First-principles data

We ran GGA-PBEsol on AlInSe2 in No. 123 (superlattice with 1/1 periodicity) and found that its incompressibility is 65 GPa.

When wurtzite MgO in P63mc is calculated with rigid-ion Morse (force field), the incompressibility is 115 GPa. As measured, MgO (phase not stated) has a bulk modulus of 164.6 GPa (single crystal, 73 K, from single-crystal elastic constants).

We ran PET-OMat-S (machine-learned potential) on Mn2CoNi in Cmmm and found that its incompressibility is 154 GPa.

When Y2NiRh in Pmma (1 + 1 superlattice) is calculated with SevenNet-0 (machine-learned potential), the incompressibility is 89 GPa.

When WFePt2 in No. 123 is calculated with DFT-LDA, the incompressibility is 286 GPa.

When Ru4SiGe in Pmc21 (1 + 1 superlattice) is calculated with MACE-MPA-0 (machine-learned potential), the incompressibility is 294 GPa.

When Fe4Pt6CoNi in P4/mmm (1 + 1 superlattice) is calculated with EAM (force field), the incompressibility is 216 GPa.

When Ca2LaGeN in No. 123 is calculated with GGA-PBEsol, the incompressibility is 70 GPa.

When MgAsP in No. 21 (superlattice with 2/2 periodicity) is calculated with r²SCAN, the incompressibility is 47 GPa.

When MgYCuP2 in No. 156 is calculated with r²SCAN, the incompressibility is 85 GPa.

We ran MACE-MPA-0 (machine-learned potential) on SmCoGe in No. 129 and found that its incompressibility is 77 GPa.

When Ba2La2Cu2Se3S3 in No. 6 (superlattice with 1/1 periodicity) is calculated with PET-MAD-S 1.6 (machine-learned potential), the incompressibility is 46 GPa.

When Pd3Pt3Cu4 in No. 13 (superlattice with 2/2 periodicity) is calculated with GGA-PBEsol, the incompressibility is 214 GPa.

We ran MACE-MPA-0 (machine-learned potential) on NiSnBiSb in No. 6 (superlattice with 1/1 periodicity) and found that its incompressibility is 46 GPa.

We ran SevenNet-0 (machine-learned potential) on Hf4MnFeIr2 in No. 129 (superlattice with 2/2 periodicity) and found that its incompressibility is 172 GPa.

We ran SevenNet-l3i5 (machine-learned potential) on HfMn4Zn in No. 216 and found that its incompressibility is 128 GPa.